First-principles data

DFT (r2SCAN) run on Zn2STe (space group R3m, #160), under uniaxial strain of +0.75% in the [0001] direction finished: calculated Eg (direct) = 0.786 eV